First-principles data

Task: estimate the DFT (r2SCAN) result for a Nb dopant on a Ga site in ordered Ga₀.₈₇₅Al₀.₁₂₅As in F4̄3m, No. 216 (an ordered alloy, on the 4a site with 4 As neighbours at a mean 2.46 Å).
Answer: Bader charge on Nb for defect charge state q = +2 1.45 e, Bader charge on Nb for defect charge state q = +1 1.36 e and Bader charge on Nb for defect charge state q = 0 1.23 e

Task: estimate the HSE06 on r²SCAN geometries result for an O atom (bonded to 1 Ga and 2 Zn at 1.78 to 1.96 Å) in amorphous Ga-Zn-O with Ga:Zn = 1:2 (defect-free, quenched sample 5) (remark: such values missed their lab check; a learned potential made the glass; the sign means little, as η is near 1).
Answer: electric quadrupole coupling constant C_Q of the O-17 nucleus -4.75 MHz

Task: estimate the DD-r²SCAN result for a H interstitial defect adjacent to a Ti dopant on a Si site in beta-silicon nitride in P6₃/m, No. 176 (net spin 1 μB at charge -2 and 0 μB at charge -3, in a metastable form at charge -2) (remark: the pair isn't bound at some charges).
Answer: configuration coordinate displacement ΔQ for the -2/-3 transition 2.20 amu^½ Å and maximum atomic displacement between charge states -2 and -3 0.18 Å

Q: What does PBEsol on HSE06 geometries give for vanadium (V, which isn't a vacancy) on Ge's site in rutile GeO2 in P42/mnm (charge -1, spin 1, about D2h symmetry, nucleus: O with 2 Ge at 1.84 to 1.85 Å and 1 V at 1.97 Å, 1.97 Å from the atom with the most spin, mean of 4 alike) (remark: the sign means little, as η is near 1)?
A: The ¹⁷O CQ is -5.92 MHz.

Q: What does rev-vdW-DF2//r²SCAN+rVV10 give for a neutral N atom on Si's site in H-terminated 3C-SiC(001)-(2×1) (1.52 nm² cell) (remark: r2SCAN+rVV10 missed its lab check; the dopant has lost some of that site's bonds)?
A: The 9th-layer-to-top-layer segregation energy with that site's H lost as gas-phase ½ H₂, negative meaning favourable is -3.63 eV.

Q: What does r²SCAN+rVV10 give for a free-standing (101) film of 6 cation layers cut from tetragonal (P42/nmc) Hf0.5Zr0.5O2 (indexed on a 3.6 × 3.6 × 5.2 Å cell, Hf and Zr in alternate planes, with 2 H2O taken up on each face, doped with 2 Gd for Hf and 1 O vacancy per 45 Å² cell, dopants in the middle layers) (remark: not checked against measurements; sensitive to the arrangement of H; its sign can depend on which middle layer the dopants took)?
A: The doping-induced change in the vacuum-level step (face with the higher undoped vacuum level minus face with the lower) is 0.27 eV.

Q: What does r²SCAN+rVV10 on rev-vdW-DF2 geometries give for an ordered monolayer of the silanetriol C10H7F17O3Si (O-H* + R-Si(OH)3 → O-Si(OH)2R* + H2O, R = 1H,1H,2H,2H-perfluorodecyl) on α-quartz SiO2(10-10) with 7.6 vicinal silanols per nm² (2.55 molecules per nm², 2 per cell) (remark: not checked against measurements; the silanes aren't cross-linked)?
A: The grafting energy per molecule from the vapour onto the ungrafted surface (favourable when negative) is -1.29 eV.

Task: estimate the DFT (r2SCAN) result for a C dopant on a S site in tungstenite (tungsten disulfide) in P6₃/mmc, No. 194 (2H polytype, at the measured lattice, charge -2, C3v symmetry, atom: the defect's C, with 3 W as neighbours).
Answer: Einstein frequency along the stiffest axis (all other atoms fixed) 637 cm^-1, ν̃_E (intermediate-stiffness axis, all other atoms fixed) 626 cm^-1 and Einstein wavenumber along the softest principal axis (all other atoms fixed) 601 cm^-1

Q: What does r²SCAN+rVV10 on r²SCAN geometries give for one impact of a neutral 25 eV O atom on monoclinic-phase HfO₂(1̄11) without adsorbates (incident along the normal, on a line that passes 0.80 Å from O 1.2 Å below the top and 1.59 Å from Hf 1.2 Å below the top, slab at 0 K) (remark: not checked against measurements; one trajectory, not a mean)?
A: The long-term energy change, relaxed O-bearing slab and sputtered species at rest, relative to the intact slab plus the free O projectile is -1.99 eV.

Task: estimate the r²SCAN+rVV10//rev-vdW-DF2 result for the reaction Al(CH3)F* → AlF* + CH3* on Al-terminated D023-ZrAl3(110) (remark: the same calculation in rev-vdW-DF2 missed its lab check; the top lies below the separated reactants or products).
Answer: activation barrier relative to the adsorbed reactant 0.54 eV

Task: estimate the DFT-PBEsol result for the band of the in-plane vibration of H bonded to three Ru (the lower in wavenumber of 2 such; 3 modes per cell) at the reacting site before the step SiH2* → SiH* + H* (earlier: SiH4 dissociates at its bond to H, then the fragment gives H to the face) on Ru(0001) (clean) (1.0 nm² cell) (remark: such values missed their lab check in r2SCAN+rVV10; one H had left the Si atom beforehand, which the equation doesn't show).
Answer: harmonic band position averaged over modes with intensities as weights 707 cm^-1

Task: estimate the HSE06 ΔSCF on r²SCAN+rVV10 geometries result for a surface In atom (bonded to 4 O, and to 2 F of the adsorbate; 1.2 Å below the adsorbate-free surface's top heavy atom) beside reacted F2 (split into 2 × F (on In)) on adsorbate-free In₂O₃(111) in the bixbyite structure (coverage 0.56 per nm²) (remark: its lab check passed, but had no case like this; other products may be lower).
Answer: In 3d5/2 BE shift from the substrate signal 0.73 eV

Task: estimate the hybrid DFT (HSE06) result for an O vacancy complexed with NH near the o-Hf₀.₅Zr₀.₅O₂(100)/a-SiO₂ heterointerface (0.3 Å into the orthorhombic Hf0.5Zr0.5O2 from interface 1) (remark: one site in one model; a metastable level; this method missed its lab check).
Answer: defect charge transition energy (+1/0) above the valence band edge of orthorhombic Hf₀.₅Zr₀.₅O₂ 1.11 eV

Task: estimate the PBEsol on HSE06 geometries result for an As dopant on an In site in cubic indium phosphide in F4̄3m, No. 216 (charge +1, spin 1/2, about Td symmetry, nucleus: In with 4 P at 2.55 to 2.56 Å, 6.47 Å from the atom with the most spin, mean of 12 alike) (remark: the isotropic part lacks core polarization).
Answer: Fermi contact hyperfine parameter a of ¹¹⁵In -2.01 MHz and axial hyperfine parameter b for indium-115 (with A∥ = a + 2b) -0.13 MHz

Task: estimate the PBEsol on HSE06 geometries result for a N dopant on an O site adjacent to a F dopant on an O site in sapphire (alumina) (charge +1, spin 1/2, about C1 symmetry, nucleus: F with 3 Al at 1.89 to 2.16 Å, part of the defect, 2.66 Å from the atom with the most spin).
Answer: Voronoi spin population of the atom -0.001 electrons

Task: estimate the TASK result for V_O defect in the interface region of Al₂O₃ on GaN(0001) (1.1 Å into the amorphous Al2O3 from interface 2, the N face, (000-1), of GaN against Al2O3) (remark: one site in one model; one charge is only metastable; the defect moves or rebonds away from this site; the same calculation in HSE06 missed its lab check).
Answer: Et − Ev (0/-1), GaN 3.39 eV and Et − Ev (-1/-2), GaN 3.79 eV